Computed values

SCAN run on tetragonal K2Cs2OBr2 (I4/mmm, tetragonal) (remark: doubtful) finished: harmonic mean of the directional hole effective masses = 1.831 mₑ
r²SCAN run on rhombohedral magnesium selenide MgSe (R3m, rhombohedral), +0.8% axial strain in the [1-100] direction (remark: without LO-TO splitting) finished: highest-frequency Γ mode without LO–TO splitting = 316 cm⁻¹